Cu₂Al₂Se₃S in C2 by r2SCAN → isochoric specific heat capacity (298 K) 0.401 J/g·K
huanzalaite (magnesium wolframate) by r2SCAN → F_vib(50 K) 76 meV/atom, F_vib(100 K) 75 meV/atom, F_vib(200 K) 68 meV/atom, F_vib(298 K) 54 meV/atom, F_vib(600 K) -23 meV/atom, F_vib(1000 K) -179 meV/atom
BiInO3 in R-3 by r2SCAN → single-axis rms displacement u_rms (Bi, 0 K) 0.033 Å, single-axis rms displacement u_rms (In, 0 K) 0.034 Å, single-axis rms displacement u_rms (O, 0 K) 0.060 Å
rubidium barium orthophosphate (RbBaPO₄) in Pnma by r2SCAN → atomic volume 16.2 Å3/atom
Dy₃NiAlS₇ in P6₃, at 300 K by r2SCAN → lattice thermal conductivity (κl) along [100] 1.4 W/(m·K), κph ∥ b 1.4 W/(m·K), phonon thermal conductivity parallel to c 2.5 W/(m·K)
GaAl₃N₄ in Cm, Al 2p3/2 core electrons by HSE06 → binding energy with respect to the top of the valence band 70.96 eV
Zn2SnSiN4 in I-4 by r2SCAN → clamped-ion dielectric permittivity ε(∞) 5.69, phonon contribution to the static permittivity 4.87, index of refraction 2.39, birefringence Δn 0.008, sub-gap reflectivity R 0.168, electronic contribution to the polarizability 13.7 Å³ per formula unit
dihafnium sulfide (Hf₂S) in P6₃/mmc, at 600 K by r2SCAN (remark: metallic, and in good metals electrons carry most of the heat; by r2SCAN, their part is 17 W/(m K) at 300 K; the lattice part leaves out scattering by electrons, so may be too high) → lattice thermal conductivity 18 W/(m·K), monoisotopic lattice thermal conductivity 19 W/(m·K), κph with boundary scattering for 100 nm grains 12 W/(m·K), lattice thermal diffusivity 8.6 mm²/s, CV/V 2.10 MJ/(m³ K), heat-capacity-weighted anharmonic phonon linewidth as a percentage of frequency 0.54